We ran transition-state theory on PBEsol with r2SCAN+rVV10's prefactor on a single Ru adatom on Cu(100) with Si in a quarter of its top layer (remark: not checked against measurements; the adatom is metastable, as it's lower once it enters or rearranges the surface; functionals disagree on its spin; the added element's arrangement is assumed; the prefactor is assumed, and may be tenfold off) and found that its adatom-surface atom exchange rate per path at 25 °C is 3.4e+10 s⁻¹ and its adatom-surface atom exchange rate per path at 100 °C is 9e+10 s⁻¹.